* surface reaction Si2H6(ads) → 2 SiH3(ads) on Co/Si-terminated CoSi(100) with 3.4 CO per nm² coadsorbed, 1.17 nm² of surface per periodic cell: r2SCAN+rVV10//rev-vdW-DF2 (remark: not checked against measurements; it may split as it lands; the slab's lower magnetic state isn't used) reaction energy with each species adsorbed separately -0.63 eV
* amorphous In2O3, one H2O molecule, at one cell's lowest site, centred 1 Å from the nearest atom of the undisturbed glass, closest contact H to O 1.32 Å: PBE0-D3(BJ) on r2SCAN+rVV10 geometries (remark: not checked against measurements; a learned potential made the glass; bonds of the glass change; for the intact gas, which may also react with the glass) energy of solution from the gas phase (negative if energetically favourable) -0.26 eV
* chlorine interstitial defect in a-Ga-Zn-O, Ga/Zn = 1/1, mean over sites, Fermi level at the conduction band minimum, against ½Cl2: HSE06 (relaxed in HSE06) (remark: a learned potential made the glass; not checked against measurements) energy required to form the defect in charge state -1 -1.37 eV
* inward diffusion of P at the Si-terminated tetragonal WSi2(112) surface, 1.2 P atoms/nm², from its most stable site on the surface to that up to 2.15 Å deep: BEEF-vdW on rescaled rev-vdW-DF2 geometries (remark: not checked against measurements; the saddle leads to a state with a displaced host atom) overall ΔE‡ (no ZPE correction) 4.76 eV
* an extra Cu atom in amorphous Ta4N5, relaxed from the largest voids, mean over sites: r2SCAN meta-GGA (remark: this method missed its lab check; a learned potential made the glass; the glass settled further at some sites; an estimate, as the glass settled further at some sites; single hops understate the barrier to diffusion) dissolution energy at the saddle point of the lowest-barrier hop, relative to bulk Cu 2.20 eV
* clean AlAs(110), reaction SbH3(g) → SbH2* + H* (dissociative adsorption; SbH2 goes to the Al atom and H to the As atom) at two bonded surface atoms (bare Al and bare As), 1.36 nm² cell: HSE06-D3(BJ)//r2SCAN+rVV10 (remark: not checked against measurements) E(pre-reaction complex) − E(surface) − E(gas-phase reactant) -1.01 eV, reaction energy ΔE (separated reactants → product) -0.62 eV, reaction energy from the separated reactants to the product, at the best site found -1.36 eV
* Si (silicon), Se–F complex (Se_Si–F_i), M_tot = 0 μ_B at q = +1, M_tot = 1 μ_B at q = 0: HSE06 hybrid DFT (remark: it has rearranged away from the named sites; depends on the cell's size) mass-weighted displacement ΔQ between charge states +1 and 0 0.59 amu^½ Å, ΔR_max between charge states +1 and 0 0.09 Å
* ZrO2 glass, reaction Zr-O + CH3OH → Zr-OCH3 + H-O of one molecule with one Zr-O bond, lowest located in a site search for this bond type: PBE0-D3(BJ) on r2SCAN+rVV10 geometries (remark: the same calculation in r2SCAN+rVV10 missed its lab check on reaction energies; a learned potential made the glass; the search is unsure in glasses with a metal; the attacked bond doesn't fully break) overall reaction energy from the free gas molecule and guest-free glass to the product (negative if downhill) -0.22 eV
* clean amorphous Al2O3 surface, recoil ejection of O from the surface, outermost surface O, 2-fold coordinated to Al, kicked straight out along the normal, lateral cell area 1.11 nm², 0 K: r2SCAN molecular dynamics (remark: not checked against measurements; a weaker kick sends it skimming sideways, and might free it in the end; a learned potential made the glass; from the kinematics of one elastic head-on hit from behind, so not a sputtering threshold) lowest helium ion kinetic energy that can impart the threshold recoil 17.2 eV, lowest neon ion kinetic energy that can impart the threshold recoil 11.2 eV, lowest argon ion kinetic energy that can impart the threshold recoil 13.5 eV, lowest krypton ion kinetic energy that can impart the threshold recoil 20.5 eV, lowest xenon ion kinetic energy that can impart the threshold recoil 28.5 eV, lowest primary electron energy able to impart the threshold recoil 75.0 keV
* reaction SiCl* + H* → HCl* + Si* on Ni/Si-terminated NiSi(010) (axes b < a < c): rev-vdW-DF2 (remark: not checked against measurements) reaction energy with each species adsorbed separately 1.57 eV
* cubic yttrium oxide, H–O complex (H_i–O_i), charge -1, C1 symmetry, local vibrational mode: the highest of 5, mainly a stretch of O-H: HSE06 at r2SCAN's lattice (remark: rough, as the stretch pulls hard on its neighbours) harmonic frequency 2864 1/cm
* gas-phase reaction of V(N(CH3)2)4 with atomic hydrogen to form V(CH3NCH2)(N(CH3)2)3 and H2: transition-state theory with Eckart tunneling on ωB97M-V//ωB97X-D3(BJ) (remark: not checked against measurements) log₁₀ of the second-order rate constant (cm³ molecule⁻¹ s⁻¹) in the infinite-pressure limit at 100 °C -11.7, log₁₀ of the second-order rate constant (cm³ molecule⁻¹ s⁻¹) in the infinite-pressure limit at 200 °C -11.4, log₁₀ of the second-order rate constant (cm³ molecule⁻¹ s⁻¹) in the infinite-pressure limit at 300 °C -11.1, log₁₀ of the second-order rate constant (cm³ molecule⁻¹ s⁻¹) in the infinite-pressure limit at 400 °C -10.9